DFT results

We ran HSE06 hybrid DFT on an O atom (bonded to 1 Ga at 1.97 Å, 1 Zn at 2.09 Å and 2 In at 2.11 to 2.45 Å; 1.2 Å from the defect's centre; 6.8 Å into the amorphous InGaZnO4 from the interface) at an O vacancy (charge +2; 6.4 Å into the amorphous InGaZnO4 from the interface) in a stack of amorphous Al2O3 film on amorphous InGaZnO4 (remark: one small model of the interface; includes a wider rearrangement of the stack; atoms move off their sites; the defect has rebonded away from its first site) and found that its oxygen partial atomic charge (IAO scheme, ground state) is -0.90 e.
When an O atom (bonded to 2 Si at 1.59 to 1.62 Å with an angle of 144°; 1.7 Å from the defect's centre; 0.2 Å into the amorphous SiO2 from the interface) at a regular Si-Si bond with added Cl (charge -1; 1.1 Å into the Si from the interface) in a stack of atomistic model 2 of SiO2 on the (001) surface of silicon is calculated with HSE06 hybrid DFT (remark: one small model of the interface; the passivant doesn't stay bonded at the defect), the oxygen partial atomic charge (IAO scheme, ground state) is -0.91 e.
When an O atom (bonded to 2 Si at 1.60 to 1.61 Å with an angle of 166°; 2.5 Å from the defect's centre; 0.4 Å into the amorphous SiO2 from the interface) at interstitial O (charge 0; 0.3 Å into the Si0.75Ge0.25 from the interface) in a stack of SiO2 on Si0.75Ge0.25(110) strained to Si is calculated with HSE06 hybrid DFT (remark: one small model of the interface), the oxygen partial atomic charge (IAO scheme, ground state) is -0.92 e.
When an O atom (bonded to 3 Al at 1.79 to 2.17 Å; 5.1 Å from the defect's centre; 4.7 Å into the amorphous Al2O3 from the interface at the N face (000-1) of GaN) at an O vacancy (charge 0; 4.8 Å into the amorphous Al2O3 from the interface at the Ga face (0001) of GaN) in a stack of Al2O3/GaN(0001) interface is calculated with HSE06 hybrid DFT (remark: one small model of the interface; the glass has partly ordered), the oxygen partial atomic charge (IAO scheme, ground state) is -0.89 e.
When an O atom (bonded to 1 Si at 1.59 Å and 1 In at 2.00 Å with an angle of 144°; 2.6 Å from the defect's centre; 1.1 Å into the amorphous SiO2 from the interface) at an O vacancy (charge +2; 1.3 Å into the amorphous InGaZnO4 from the interface) in a stack of amorphous SiO2 film on amorphous InGaZnO4 is calculated with HSE06 hybrid DFT (remark: one small model of the interface; includes a wider rearrangement of the stack; atoms move off their sites), the oxygen partial atomic charge (IAO scheme, ground state) is -0.90 e.
We ran HSE06 hybrid DFT on an O atom (bonded to 3 Hf at 2.04 to 2.12 Å; 5.9 Å into the amorphous HfO2 from the interface) in a stack of HfO2 on gallium-terminated (001) GaAs (remark: one small model of the interface) and found that its oxygen partial atomic charge (IAO scheme, ground state) is -0.75 e.
When an O atom (bonded to 3 Hf at 2.07 to 2.31 Å and 1 Ti at 2.67 Å; bonded to the added Ti; 1.6 Å into the amorphous HfO2 from the interface) at Ti on Hf's site (charge -4; spin moment 2 μB; at the interface) in a stack of amorphous HfO2 film on amorphous SiO2 is calculated with HSE06 hybrid DFT (remark: one small model of the interface; includes a wider rearrangement of the stack; atoms move off their sites), the oxygen partial atomic charge (IAO scheme, ground state) is -0.85 e.
We ran HSE06 hybrid DFT on an O atom (bonded to 1 H at 0.96 Å and 2 Al at 1.89 to 1.99 Å; bonded to the added H; 2.6 Å into the amorphous Al2O3 from the interface) at interstitial H (charge +1; 1.9 Å into the amorphous Al2O3 from the interface) in a stack of amorphous HfO2 film on amorphous Al2O3 (remark: one small model of the interface) and found that its oxygen partial atomic charge (IAO scheme, ground state) is -0.74 e.
When an O atom (bonded to 2 Zr at 1.93 to 1.95 Å with an angle of 155°; 0.7 Å into the monoclinic ZrO2 from the interface) in a stack of ZrO2 (monoclinic, (001) orientation) on SiO2 (amorphous) is calculated with HSE06 hybrid DFT (remark: one small model of the interface), the oxygen partial atomic charge (IAO scheme, ground state) is -0.69 e.
When an O atom (bonded to 2 Al at 1.94 to 2.06 Å and 2 Ga at 1.94 to 2.02 Å; 0.7 Å into the amorphous Al2O3 from the interface) in a stack of amorphous Al2O3 layer on beta-Ga2O3(-201) is calculated with HSE06 hybrid DFT (remark: one small model of the interface; the glass has partly ordered), the oxygen partial atomic charge (IAO scheme, ground state) is -0.79 e.
When an O atom (bonded to 2 Si at 1.59 to 1.61 Å with an angle of 148°; 1.6 Å into the amorphous SiO2 from the Si/SiO2 interface at the channel's lower face) in a stack of Al2O3/SiO2 on Si(001) is calculated with HSE06 hybrid DFT (remark: one small model of the interface), the oxygen partial atomic charge (IAO scheme, ground state) is -0.94 e.
We ran HSE06 hybrid DFT on an O atom (bonded to 3 Hf at 1.98 to 2.10 Å; 1.7 Å into the amorphous HfO2 from the SiO2/HfO2 interface nearest the channel's lower face) in a stack of HfO2/SiO2 on Si(001) (model 2) (remark: one small model of the interface) and found that its oxygen partial atomic charge (IAO scheme, ground state) is -0.75 e.